Computed values

With r2SCAN+rVV10 shifted to the HSE06 gap, we obtain for Ra2ThS4 (Pbam) an onset of direct absorption at 1 per μm of 3.85 eV, a computed onset above band gap of 0.38 eV, an onset of direct absorption at 10 per μm of 4.20 eV, a direct absorption at 589 nm of 0.00 per μm and an efficiency of an ideal solar cell 0.5 μm thick by direct absorption of 0.4 %.

Calculations on beryllium sulfate (I-4) with r2SCAN shifted to the HSE06 gap yield an onset of direct absorption at 1 per μm of 10.14 eV, a computed onset above band gap of 1.00 eV, an onset of direct absorption at 10 per μm of 10.68 eV, a direct absorption at 589 nm of 0.00 per μm and an efficiency of an ideal solar cell 0.5 μm thick by direct absorption of 0.0 %.

With r2SCAN shifted to the HSE06 gap + SOC, we obtain for BaBiAtO6 (P312) an onset of direct absorption at 1 per μm of 2.97 eV, a computed onset above band gap of 0.05 eV, an onset of direct absorption at 10 per μm of 3.10 eV, a direct absorption at 589 nm of 0.00 per μm and an efficiency of an ideal solar cell 0.5 μm thick by direct absorption of 4.8 %.

Calculations on Cs2HfBr4Cl2 (C2/m) with r2SCAN+rVV10 shifted to the HSE06 gap yield an onset of direct absorption at 1 per μm of 4.70 eV, a computed onset above band gap of 0.19 eV, an onset of direct absorption at 10 per μm of 4.76 eV, a direct absorption at 589 nm of 0.00 per μm and an efficiency of an ideal solar cell 0.5 μm thick by direct absorption of 0.0 %.